DFT results

SrMg2As2 (I4/mmm) / GGA-PBEsol / formation energy from the elements: -0.84 eV atom⁻¹
Mg2ZnO3 (Immm) / HSE06 hybrid DFT / computed band gap Eg: 3.01 eV
Lu2InSn3O6 (C2/m), -3% equibiaxial strain in (010), other strain components zero / SevenNet-l3i5 (machine-learned potential) (remark: without LO-TO splitting) / ω_max(Γ): 538 cm^-1
AgCdVSO3 (P1) / r2SCAN meta-GGA (remark: doubtful) / orientationally averaged effective hole mass (harmonic average): 2.074 m₀